When Cl_ad on the Ni/Si-terminated (111) facet of NiSi is calculated with optB88-vdW//rev-vdW-DF2 (remark: the same calculation in rev-vdW-DF2 missed its lab check on binding energies), the harmonic Gibbs free energy of adsorption at 10 Pa and 200 °C is -2.83 eV, the harmonic Gibbs free energy of adsorption at 10 Pa and 300 °C is -2.63 eV and the harmonic Gibbs free energy of adsorption at 10 Pa and 400 °C is -2.43 eV.
When CH3CHCH2 adsorbed on W(110) is calculated with optB88-vdW//rev-vdW-DF2 (remark: the same calculation in rev-vdW-DF2 missed its lab check on binding energies), the harmonic Gibbs free energy of adsorption at 10 Pa and 200 °C is -0.41 eV, the harmonic Gibbs free energy of adsorption at 10 Pa and 300 °C is -0.13 eV and the harmonic Gibbs free energy of adsorption at 10 Pa and 400 °C is 0.14 eV.
We ran rev-vdW-DF2 on adsorbed C6H6 on Co(0001) (remark: this method missed its lab check on binding energies) and found that its harmonic Gibbs free energy of adsorption at 10 Pa and 200 °C is -0.49 eV, its harmonic Gibbs free energy of adsorption at 10 Pa and 300 °C is -0.24 eV and its harmonic Gibbs free energy of adsorption at 10 Pa and 400 °C is 0.00 eV.
When Zn(C2H5)(dmap) adsorbed on Ni(111) (dmap: 1-dimethylamino-2-propoxide) is calculated with rev-vdW-DF2 (remark: this method missed its lab check on binding energies), the harmonic Gibbs free energy of adsorption at 10 Pa and 200 °C is -0.82 eV, the harmonic Gibbs free energy of adsorption at 10 Pa and 300 °C is -0.52 eV and the harmonic Gibbs free energy of adsorption at 10 Pa and 400 °C is -0.22 eV.
When CH3CH(CH3)CH3* on Al/Sc-terminated Al3Sc(111) is calculated with optB88-vdW//rev-vdW-DF2 (remark: the same calculation in rev-vdW-DF2 missed its lab check on binding energies), the harmonic Gibbs free energy of adsorption at 10 Pa and 200 °C is 0.57 eV, the harmonic Gibbs free energy of adsorption at 10 Pa and 300 °C is 0.79 eV and the harmonic Gibbs free energy of adsorption at 10 Pa and 400 °C is 1.00 eV.
We ran r2SCAN+rVV10//rev-vdW-DF2 on adsorbed TiF3 on the Al-terminated γ-TiAl(110) surface (remark: the same calculation in rev-vdW-DF2 missed its lab check on binding energies; the energy of spin polarization is rev-vdW-DF2's; the slab's lower magnetic state isn't used) and found that its harmonic Gibbs free energy of adsorption at 10 Pa and 200 °C is -1.43 eV, its harmonic Gibbs free energy of adsorption at 10 Pa and 300 °C is -1.15 eV and its harmonic Gibbs free energy of adsorption at 10 Pa and 400 °C is -0.87 eV.
When AlI3* on Al/Ir-terminated IrAl(110) is calculated with rev-vdW-DF2 (remark: this method missed its lab check on binding energies), the harmonic Gibbs free energy of adsorption at 10 Pa and 200 °C is -1.89 eV, the harmonic Gibbs free energy of adsorption at 10 Pa and 300 °C is -1.62 eV and the harmonic Gibbs free energy of adsorption at 10 Pa and 400 °C is -1.35 eV.
We ran optB88-vdW//rev-vdW-DF2 on adsorbed SiF(CH3)3 on Ru(0001) (remark: the same calculation in rev-vdW-DF2 missed its lab check on binding energies) and found that its harmonic Gibbs free energy of adsorption at 10 Pa and 200 °C is 0.58 eV, its harmonic Gibbs free energy of adsorption at 10 Pa and 300 °C is 0.80 eV and its harmonic Gibbs free energy of adsorption at 10 Pa and 400 °C is 1.03 eV.
We ran rev-vdW-DF2 on adsorbed CH3CHO on Mo(110) (remark: this method missed its lab check on binding energies) and found that its harmonic Gibbs free energy of adsorption at 10 Pa and 200 °C is -0.81 eV, its harmonic Gibbs free energy of adsorption at 10 Pa and 300 °C is -0.54 eV and its harmonic Gibbs free energy of adsorption at 10 Pa and 400 °C is -0.27 eV.
When adsorbed N2H4 on Cu(111) is calculated with rev-vdW-DF2 (remark: this method missed its lab check on binding energies), the harmonic Gibbs free energy of adsorption at 10 Pa and 200 °C is 0.36 eV, the harmonic Gibbs free energy of adsorption at 10 Pa and 300 °C is 0.58 eV and the harmonic Gibbs free energy of adsorption at 10 Pa and 400 °C is 0.81 eV.
We ran r2SCAN+rVV10//rev-vdW-DF2 on Hacac adsorbed on Si-terminated MnP-type RhSi(011) (axes b < a < c) (Hacac: acetylacetone (enol)) (remark: the same calculation in rev-vdW-DF2 missed its lab check on binding energies) and found that its harmonic Gibbs free energy of adsorption at 10 Pa and 200 °C is -0.24 eV, its harmonic Gibbs free energy of adsorption at 10 Pa and 300 °C is 0.05 eV and its harmonic Gibbs free energy of adsorption at 10 Pa and 400 °C is 0.33 eV.
We ran optB88-vdW//rev-vdW-DF2 on TaBr4 adspecies on the Si termination of TaSi2(10-12) (remark: the same calculation in rev-vdW-DF2 missed its lab check on binding energies) and found that its harmonic Gibbs free energy of adsorption at 10 Pa and 200 °C is -1.44 eV, its harmonic Gibbs free energy of adsorption at 10 Pa and 300 °C is -1.15 eV and its harmonic Gibbs free energy of adsorption at 10 Pa and 400 °C is -0.86 eV.
When Rh(Me-amd)(CO)2 adsorbed on Rh(111) (Me-amd: N,N'-dimethylacetamidinate) is calculated with RPBE//rev-vdW-DF2 (remark: the same calculation in rev-vdW-DF2 missed its lab check on binding energies), the harmonic Gibbs free energy of adsorption at 10 Pa and 200 °C is 0.61 eV, the harmonic Gibbs free energy of adsorption at 10 Pa and 300 °C is 0.95 eV and the harmonic Gibbs free energy of adsorption at 10 Pa and 400 °C is 1.28 eV.
We ran RPBE//rev-vdW-DF2 on HfBr3(ads) on HfSi(210) (Si-term., b < c < a) (remark: the same calculation in rev-vdW-DF2 missed its lab check on binding energies) and found that its harmonic Gibbs free energy of adsorption at 10 Pa and 200 °C is -1.12 eV, its harmonic Gibbs free energy of adsorption at 10 Pa and 300 °C is -0.84 eV and its harmonic Gibbs free energy of adsorption at 10 Pa and 400 °C is -0.56 eV.
When SiH3Br adspecies on the Si termination of Mo5Si3(110) is calculated with rev-vdW-DF2 (remark: this method missed its lab check on binding energies), the harmonic Gibbs free energy of adsorption at 10 Pa and 200 °C is -0.13 eV, the harmonic Gibbs free energy of adsorption at 10 Pa and 300 °C is 0.13 eV and the harmonic Gibbs free energy of adsorption at 10 Pa and 400 °C is 0.38 eV.
When CH3Cl* on Si-terminated t-WSi2(112) is calculated with r2SCAN+rVV10//rev-vdW-DF2 (remark: the same calculation in rev-vdW-DF2 missed its lab check on binding energies), the harmonic Gibbs free energy of adsorption at 10 Pa and 200 °C is 0.60 eV, the harmonic Gibbs free energy of adsorption at 10 Pa and 300 °C is 0.80 eV and the harmonic Gibbs free energy of adsorption at 10 Pa and 400 °C is 1.00 eV.
We ran r2SCAN+rVV10//rev-vdW-DF2 on AlH2Cp adsorbed on Al-terminated RuAl(100) (remark: the same calculation in rev-vdW-DF2 missed its lab check on binding energies) and found that its harmonic Gibbs free energy of adsorption at 10 Pa and 200 °C is -1.28 eV, its harmonic Gibbs free energy of adsorption at 10 Pa and 300 °C is -0.99 eV and its harmonic Gibbs free energy of adsorption at 10 Pa and 400 °C is -0.71 eV.
We ran rev-vdW-DF2 on SiO on Ni-terminated δ-Ni2Si(100), axes b < a < c (remark: this method missed its lab check on binding energies) and found that its harmonic Gibbs free energy of adsorption at 10 Pa and 200 °C is -1.24 eV, its harmonic Gibbs free energy of adsorption at 10 Pa and 300 °C is -0.99 eV and its harmonic Gibbs free energy of adsorption at 10 Pa and 400 °C is -0.75 eV.
When H2O adsorbed on Al-terminated θ-CuAl2(001) is calculated with optB88-vdW//rev-vdW-DF2 (remark: the same calculation in rev-vdW-DF2 missed its lab check on binding energies), the harmonic Gibbs free energy of adsorption at 10 Pa and 200 °C is 0.51 eV, the harmonic Gibbs free energy of adsorption at 10 Pa and 300 °C is 0.74 eV and the harmonic Gibbs free energy of adsorption at 10 Pa and 400 °C is 0.95 eV.
We ran r2SCAN+rVV10//rev-vdW-DF2 on SiI4 bound to the silicon-terminated (10-11) face of hexagonal-phase MoSi2 (remark: the same calculation in rev-vdW-DF2 missed its lab check on binding energies) and found that its harmonic Gibbs free energy of adsorption at 10 Pa and 200 °C is 0.59 eV, its harmonic Gibbs free energy of adsorption at 10 Pa and 300 °C is 0.86 eV and its harmonic Gibbs free energy of adsorption at 10 Pa and 400 °C is 1.12 eV.
We ran rev-vdW-DF2 on SiH3OCH(CH3)2 adsorbed on C49 TiSi2(021) with Si termination (a < c < b setting) (remark: this method missed its lab check on binding energies) and found that its harmonic Gibbs free energy of adsorption at 10 Pa and 200 °C is 0.72 eV, its harmonic Gibbs free energy of adsorption at 10 Pa and 300 °C is 0.98 eV and its harmonic Gibbs free energy of adsorption at 10 Pa and 400 °C is 1.24 eV.
We ran r2SCAN+rVV10//rev-vdW-DF2 on MoOI4 adspecies on the Si termination of Mo3Si(110) (remark: the same calculation in rev-vdW-DF2 missed its lab check on binding energies) and found that its harmonic Gibbs free energy of adsorption at 10 Pa and 200 °C is -3.11 eV, its harmonic Gibbs free energy of adsorption at 10 Pa and 300 °C is -2.81 eV and its harmonic Gibbs free energy of adsorption at 10 Pa and 400 °C is -2.51 eV.
When N(CH3)3 adsorbed on Al/Rh-terminated RhAl(110) is calculated with rev-vdW-DF2 (remark: this method missed its lab check on binding energies), the harmonic Gibbs free energy of adsorption at 10 Pa and 200 °C is 0.25 eV, the harmonic Gibbs free energy of adsorption at 10 Pa and 300 °C is 0.50 eV and the harmonic Gibbs free energy of adsorption at 10 Pa and 400 °C is 0.74 eV.
When AlH2Cp adsorbed on Al-terminated Al3Ti(110) is calculated with RPBE//rev-vdW-DF2 (remark: the same calculation in rev-vdW-DF2 missed its lab check on binding energies), the harmonic Gibbs free energy of adsorption at 10 Pa and 200 °C is 0.06 eV, the harmonic Gibbs free energy of adsorption at 10 Pa and 300 °C is 0.35 eV and the harmonic Gibbs free energy of adsorption at 10 Pa and 400 °C is 0.63 eV.
When the atomic Cl adsorbate on the Si-terminated IrSi(011) slab (axis setting b < a < c) is calculated with r2SCAN+rVV10//rev-vdW-DF2 (remark: the same calculation in rev-vdW-DF2 missed its lab check on binding energies), the harmonic Gibbs free energy of adsorption at 10 Pa and 200 °C is -2.82 eV, the harmonic Gibbs free energy of adsorption at 10 Pa and 300 °C is -2.62 eV and the harmonic Gibbs free energy of adsorption at 10 Pa and 400 °C is -2.41 eV.
When CH2CHNCH2 adspecies on the Si termination of NiSi2(111) is calculated with RPBE//rev-vdW-DF2 (remark: the same calculation in rev-vdW-DF2 missed its lab check on binding energies), the harmonic Gibbs free energy of adsorption at 10 Pa and 200 °C is 0.40 eV, the harmonic Gibbs free energy of adsorption at 10 Pa and 300 °C is 0.69 eV and the harmonic Gibbs free energy of adsorption at 10 Pa and 400 °C is 0.98 eV.
When cyclo[CH2CH2CH2CH2CH2] adsorbed on Hf/N-terminated HfN(100) is calculated with r2SCAN+rVV10//rev-vdW-DF2 (remark: the same calculation in rev-vdW-DF2 missed its lab check on binding energies; the program warned about an electronic state), the harmonic Gibbs free energy of adsorption at 10 Pa and 200 °C is 0.55 eV, the harmonic Gibbs free energy of adsorption at 10 Pa and 300 °C is 0.78 eV and the harmonic Gibbs free energy of adsorption at 10 Pa and 400 °C is 1.01 eV.
When CH3N(CH3)CHCH2* on Al/Ni-terminated NiAl(110) is calculated with optB88-vdW//rev-vdW-DF2 (remark: the same calculation in rev-vdW-DF2 missed its lab check on binding energies), the harmonic Gibbs free energy of adsorption at 10 Pa and 200 °C is 0.52 eV, the harmonic Gibbs free energy of adsorption at 10 Pa and 300 °C is 0.82 eV and the harmonic Gibbs free energy of adsorption at 10 Pa and 400 °C is 1.10 eV.
When adsorbed CH3CHO on Ir(211) is calculated with RPBE//rev-vdW-DF2 (remark: the same calculation in rev-vdW-DF2 missed its lab check on binding energies), the harmonic Gibbs free energy of adsorption at 10 Pa and 200 °C is 0.48 eV, the harmonic Gibbs free energy of adsorption at 10 Pa and 300 °C is 0.75 eV and the harmonic Gibbs free energy of adsorption at 10 Pa and 400 °C is 1.02 eV.
When cyclo[CH2CH2CH2CHCH] adsorbed on N-terminated ε-TaN(10-11) is calculated with optB88-vdW//rev-vdW-DF2 (remark: the same calculation in rev-vdW-DF2 missed its lab check on binding energies), the harmonic Gibbs free energy of adsorption at 10 Pa and 200 °C is -0.65 eV, the harmonic Gibbs free energy of adsorption at 10 Pa and 300 °C is -0.36 eV and the harmonic Gibbs free energy of adsorption at 10 Pa and 400 °C is -0.08 eV.
We ran rev-vdW-DF2 on TiI3 adsorbed on Si-terminated TiSi(210) (axes b < c < a) (remark: this method missed its lab check on binding energies) and found that its harmonic Gibbs free energy of adsorption at 10 Pa and 200 °C is -2.33 eV, its harmonic Gibbs free energy of adsorption at 10 Pa and 300 °C is -2.04 eV and its harmonic Gibbs free energy of adsorption at 10 Pa and 400 °C is -1.75 eV.
When NbBr4 adspecies on the Si termination of NbSi2(10-12) is calculated with optB88-vdW//rev-vdW-DF2 (remark: the same calculation in rev-vdW-DF2 missed its lab check on binding energies), the harmonic Gibbs free energy of adsorption at 10 Pa and 200 °C is -1.67 eV, the harmonic Gibbs free energy of adsorption at 10 Pa and 300 °C is -1.38 eV and the harmonic Gibbs free energy of adsorption at 10 Pa and 400 °C is -1.08 eV.